[DFT (LDA)] Sr₂CaNi₃Si₆ (C2/m): formation enthalpy = -0.64 eV atom⁻¹
[SevenNet-l3i5 (machine-learned potential)] ZrGeO4 (I-4m2): elastic modulus C44 = 39.50 GPa, Poisson's ratio ν_H in the Hill approximation = 0.360, longitudinal wave speed c_L in a polycrystal = 6.866 km/s, polycrystalline shear wave velocity = 3.209 km/s, θ_D from elastic constants = 457.4 K
[MEAM (force field)] Si₂C₃ (I4̄m2), at p = 5 GPa: mean atomic volume = 8.9 Å3/atom
[DFT-PBEsol] LaLuNSeF (C2/m) (remark: doubtful: the cell and its end members may not have kept one structure): formation energy referenced to the C2/m phases of La₂NSeF and Lu₂NSeF = 56.62 meV atom⁻¹
[LAK] Al5As3Sb2 (I-4m2): computed smallest direct gap = 1.570 eV
[DD-PBE0] GaN (R3m), +1.6% isotropic strain within the (0001) plane: computed band-gap energy = 2.93 eV [measured: unstrained GaN (phase not stated): band gap 3.5 eV (direct, at low temperature)]
[r2SCAN+D3(BJ)-ATM] Sr₄Sb₂O (I4mm), +2.4% isotropic strain within the (001) plane: mean electronic dielectric constant ε_∞ = 7.136, isotropically averaged refractive index n(λ → ∞) = 2.671
[DFT (LDA)] Pb₃Si₂ (R3̄m): lowest optical-branch frequency at the BZ center (negative for an imaginary mode) = 20.31 cm^-1